Simulation summary

LDA predicts that zinc blende Si0.5Ge0.5(110) surface (film thickness: 15.9 Å, termination: H) has a VBM depth below vacuum of 4.28 eV. PBE gives the (11-20) surface of MgCdZnTe3 in P3m1 (6.8 Å film) a VBM depth below vacuum of 5.43 eV.